corundum (Al2O3), interstitial cobalt (Co_i), charge +2, spin 3/2, about Ci symmetry, nucleus: O with 4 Al at 1.90 to 2.08 Å and 1 Co at 1.99 Å, 1.99 Å from the atom with the most spin, mean of 4 alike
functional: r²SCAN on HSE06 geometries
nuclear quadrupole coupling constant of ¹⁷O: 1.82 MHz
Voronoi atomic spin population ρ: 0.073 electrons

cubic Y2O3, germanium–hafnium complex (Ge_Y–Hf_Y), charge -1, spin 1/2, on the Y site with 6 O at a mean 2.28 Å and the Y site with 6 O at a mean 2.28 Å, about C1 symmetry, nucleus: O with 1 Hf at 2.05 Å and 2 Y at 2.26 to 2.27 Å, 3.18 Å from the atom with the most spin
functional: hybrid DFT (HSE06)
remark: the sign means little, as η is near 1
nuclear quadrupole coupling constant of ¹⁷O: 0.97 MHz
electric field gradient asymmetry parameter: 0.92

monoclinic HfO2 [P21/c], Al on Hf's site next to Lu on Hf's site, charge -1, spin 1/2, about C1 symmetry, nucleus: O with 3 Hf at 2.10 to 2.15 Å and 1 O at 2.18 Å, 2.18 Å from the atom with the most spin
functional: r²SCAN on HSE06 geometries
remark: this charge is never the stable one
nuclear quadrupole coupling constant of ¹⁷O: -5.55 MHz
Voronoi atomic spin population ρ: 0.406 electrons

A-La2O3, yttrium–zirconium complex (Y_La–Zr_La), charge 0, spin 1/2, about Cs symmetry, nucleus: O with 1 Zr at 2.12 Å, 1 Y at 2.25 Å and 2 La at 2.43 Å, 2.12 Å from the atom with the most spin
functional: r²SCAN on HSE06 geometries
remark: this charge is never the stable one
nuclear quadrupole coupling constant of ¹⁷O: -0.47 MHz
Voronoi atomic spin population ρ: 0.061 electrons

α-quartz SiO2, mercury-on-silicon substitution (Hg_Si), charge -1, spin 1/2, about C2 symmetry, nucleus: O with 1 Si at 1.58 Å and 1 Hg at 2.20 Å, 2.2 Å from the atom with the most spin, mean of 2 alike
functional: PBEsol on HSE06 geometries
remark: the sign means little, as η is near 1
nuclear quadrupole coupling constant of ¹⁷O: -4.87 MHz

HfSiO4 [I41/amd], Al on Si's site next to B on Si's site, charge -1, spin 1/2, about Cs symmetry, nucleus: O with 1 B at 1.62 Å and 2 Hf at 2.31 to 2.36 Å, with the most spin
functional: r²SCAN on HSE06 geometries
nuclear quadrupole coupling constant of ¹⁷O: -10.9 MHz
Voronoi atomic spin population ρ: 0.732 electrons

MgO, titanium–hydrogen complex (Ti_Mg–H_i), charge 0, spin 1/2, about Cs symmetry, nucleus: O with 5 Mg at 2.00 to 2.25 Å, 1 H at 2.01 Å and 1 Ti at 2.18 Å, 2.18 Å from the atom with the most spin
functional: DD-PBE0 on HSE06 geometries
remark: the sign means little, as η is near 1
nuclear quadrupole coupling constant of ¹⁷O: -1.20 MHz

bixbyite In2O3 [Ia-3], Zr on In's site next to interstitial O, charge 0, spin 1/2, on the In site with 6 O at a mean 2.19 Å, about C1 symmetry, nucleus: O with 3 In at 2.11 to 2.23 Å and 1 Zr at 2.18 Å, 2.49 Å from the atom with the most spin
functional: PBEsol on HSE06 geometries
remark: this charge is never the stable one; the sign means little, as η is near 1
nuclear quadrupole coupling constant of ¹⁷O: -1.03 MHz